Formula & Space group & Case & Functional & Remark & Result \\
\hline
Hg2Zn3Te5 & I-4m2 & +1.5% biaxial strain in the (001) plane & r²SCAN & - & ΔE vs. the undeformed cell 2.222 meV/atom; mean in-plane stress (negative in compression) 0.756 GPa \\
Sn4AgAuPd2 & No. 164 & uniaxial [0001] strain of +1.5% & OFR2 & doubtful & ΔE vs. the undeformed cell 0.877 meV/atom \\
Sn3Np & No. 221 & +4.5% equibiaxial strain in (001) & PET-OMat-S (machine-learned potential) & - & ΔE vs. the undeformed cell 14.95 meV/atom; mean in-plane stress (negative in compression) 2.620 GPa \\
TaLaBa2O6 & No. 148 & +1.5% strain along the [1-100] axis, no transverse cell relaxation & GGA-PBEsol & - & ΔE vs. the undeformed cell 1.777 meV/atom; applied uniaxial stress (σ > 0 for tension) 2.872 GPa \\
LuFeGe2 & Cmcm & -4.5% biaxial strain in the (001) plane & MACE-MPA-0 (machine-learned potential) & - & ΔE vs. the undeformed cell 9.354 meV/atom; mean in-plane stress (negative in compression) -2.457 GPa \\
ZrCo6P4 & P-6m2 & +2.4% biaxial strain in the (10-10) plane, other dimensions held & PET-OMat-S (machine-learned potential) & - & ΔE vs. the undeformed cell 18.68 meV/atom; mean in-plane stress (negative in compression) 10.21 GPa \\
TlBa2SbO6 & No. 225 & (001) in-plane biaxial strain of -4.5%, no out-of-plane cell relaxation & GGA-PBEsol & - & ΔE vs. the undeformed cell 69.97 meV/atom; mean in-plane stress (negative in compression) -18.77 GPa \\
C8H10 & No. 61 & -1.5% equibiaxial strain in (100) & PET-OMat-S+D3(BJ) (machine-learned potential) & - & ΔE vs. the undeformed cell 0.153 meV/atom; mean in-plane stress (negative in compression) -0.175 GPa \\
HgCsNO3Cl2 & No. 194 & -0.5% equibiaxial strain in (10-10) & MACE-MPA-0 (machine-learned potential) & - & ΔE vs. the undeformed cell -3.966 meV/atom; mean in-plane stress (negative in compression) -0.182 GPa \\
Pt2MnZr & No. 47 & +1% equibiaxial strain in (001) & PET-OMat-S (machine-learned potential) & not the ground state & ΔE vs. the undeformed cell 1.627 meV/atom; mean in-plane stress (negative in compression) 1.624 GPa \\
Ni8Pt3Fe & No. 10 & -1.5% equibiaxial strain in (100) & EAM (force field) & - & ΔE vs. the undeformed cell 4.060 meV/atom; mean in-plane stress (negative in compression) -3.862 GPa \\
Al2Ga2NAs3 & No. 115 & +0.75% equibiaxial strain in (001) & GFN1-xTB (tight binding) & - & ΔE vs. the undeformed cell 0.680 meV/atom; mean in-plane stress (negative in compression) 0.718 GPa \\